DFT results

r2SCAN predicts that a (001)-oriented surface of RbSn intermetallic (No. 142) has a specific surface energy of 0.25 J/m².

r2SCAN predicts that a (331)-oriented surface of strontium pyrotantalate (No. 227) (remark: may be polar) has a specific surface energy of 1.46 J/m².

r2SCAN+rVV10 gives a (01-1)-oriented surface of LiMgMnIn13GaAs16 (No. 1) a specific surface energy of 0.69 J/m².

r2SCAN predicts that a (112)-oriented surface of Be2SnSiP4 (No. 82) (remark: may be polar) has a specific surface energy of 1.20 J/m².

r2SCAN+rVV10 predicts that a (111)-oriented surface of SnSiI8 (No. 198) has a specific surface energy of 0.12 J/m².

r2SCAN predicts that a (11-22)-oriented surface of Sc3WRe5 intermetallic (No. 193) has a specific surface energy of 2.82 J/m².

r2SCAN+rVV10 gives a (11-2)-oriented surface of magnesium hafnium tin selenide (Mg2HfSn2Se8) (No. 12) a specific surface energy of 0.51 J/m².

r2SCAN gives a (110)-oriented surface of Sc3WRu4 intermetallic (No. 123) a specific surface energy of 2.43 J/m².

r2SCAN+rVV10 predicts that a (101)-oriented surface of niobium oxide triiodide (No. 5) has a specific surface energy of 0.17 J/m².

r2SCAN+D4 predicts that a (0001)-oriented surface of AlSbTeO6 (No. 149) (remark: may be polar) has a specific surface energy of 2.47 J/m².

r2SCAN predicts that a (010)-oriented surface of gadolinium yttrium iron oxide (GdYFe2O6) (No. 26) has a specific surface energy of 1.38 J/m².

r2SCAN predicts that a (111)-oriented surface of Ag5MgBeAl5Te12 (No. 5) has a specific surface energy of 0.37 J/m².

r2SCAN gives a (100)-oriented surface of ScVRu2 intermetallic (No. 123) a specific surface energy of 2.43 J/m².

r2SCAN predicts that a (01-11)-oriented surface of thorium aluminum carbide (ThAl4C4) (No. 164) has a specific surface energy of 1.25 J/m².

r2SCAN+rVV10 gives a (001)-oriented surface of zinc titanium nitride (No. 4) a specific surface energy of 1.83 J/m².

r2SCAN+rVV10 predicts that a (110)-oriented surface of chalcopyrite copper gallium selenide (No. 122) has a specific surface energy of 0.56 J/m².